DFT results

GaS2 (P1, #1) by r²SCAN -> highest zone-centre vibration of the computed cell 488.5 cm⁻¹
Zn2CdHg3O6 (P1) by r²SCAN -> shear modulus (Hill average) 12.58 GPa, Young's modulus (Hill average) 36.16 GPa, highest zone-centre vibration of the computed cell 519.5 cm⁻¹, Poisson's ratio (Hill average) 0.437, longitudinal speed of sound in a polycrystal 3.621 km/s, transverse speed of sound in a polycrystal 1.209 km/s
face-centered cubic silver, +1.5% equibiaxial strain in (111) by PBEsol -> resistivity at 300 K 1.8 μΩ cm [lab value: unstrained Ag (cubic, Fm-3m): resistivity 1.59 μΩ cm (293 K)]
CsLiMgTe2 (C2/m) by r²SCAN -> calculated band gap 2.88 eV
AgMnO2 (C2/m, #12), +1% equibiaxial strain in (100) by HISS (remark: not the ground state) -> net moment 1.00 μB per atom
chalcopyrite cadmium tin arsenide (I-42d, #122) by HSE06 -> calculated smallest direct gap 0.283 eV [lab value: band gap 0.26 eV (chalcopyrite)]
VNi8 (I4/mmm) by r²SCAN -> calculated band gap 0.00 eV
CaCu4In (F-43m, #216), +1.5% [001] uniaxial strain by r²SCAN (remark: without LO-TO splitting) -> top optical phonon 246 cm⁻¹